Simulation summary

## Ba4Cu3Ge20 (space group Pm-3n), (111) surface, ending in Ge over Ba and 3 Ge
r2SCAN results
electron work function: 3.80 eV

## Zr5Sn2C3 (space group R-3m), (01-12) surface, ending in Sn over Zr, Zr, C and ZrC
r2SCAN results
electron work function: 3.68 eV

## Sr2Bi2Ti2OF2 (space group I4/mmm), (101) surface, ending in F over Sr and Sr
r2SCAN results
electron work function: 1.65 eV

## Ti5CuSb3 (space group P63/mcm), (10-10) surface, ending in Sb over Ti
r2SCAN results
electron work function: 4.33 eV

## AlV2O4 (space group I41/amd), (101) surface, ending in Al over 4 O
r2SCAN results
electron work function: 3.79 eV

## beta-lanthanum metal, (111) surface, outermost layer La, subsurface La
r2SCAN results
electron work function: 3.23 eV
measured: La (phase not stated): work function 3.3 eV (thermionic)

## La2Pd4InSn3 (space group P-4m2, no. 115), (100) surface, outermost layer LaPd2Sn2, subsurface LaPd2InSn
r2SCAN results
electron work function: 4.08 eV

## CuRhSnS4 (space group Imma), (011) surface, ending in half a plane of Sn over Cu
r2SCAN results
electron work function: 5.21 eV

## La2Au (space group Pnma, no. 62), (100) surface, outermost layer La, subsurface Au
r2SCAN results
electron work function: 2.46 eV

## Ba2AgAu4Sb3 (space group P-4m2), (100) surface, ending in BaAu2Sb2 over BaAgAu2Sb
r2SCAN+rVV10 results
electron work function: 3.96 eV

## Mo4CrSi3 (space group I4/mcm, no. 140), (101) surface, outermost layer Mo, subsurface Si
r2SCAN results
electron work function: 4.43 eV

## CeN (space group Fm-3m), (111) surface, ending in half a plane of N over Ce
r2SCAN results
electron work function: 3.46 eV

## HfMo2 (space group Fd-3m, no. 227), (111) surface, outermost layer 3 Mo, subsurface Hf
r2SCAN results
electron work function: 4.69 eV

## HfZr3Ru4 (space group R-3m), (10-11) surface, ending in half a plane of Zr over Ru, Zr, Ru and Hf
r2SCAN results
electron work function: 3.34 eV

## inverse perovskite Sc3AlC, (110) surface, outermost layer half a plane of Sc, subsurface ScAlC
r2SCAN results
electron work function: 2.45 eV

## Y3Rh2Si3 (space group Cmcm, no. 63), (001) surface, outermost layer Y, subsurface Rh
r2SCAN results
electron work function: 2.81 eV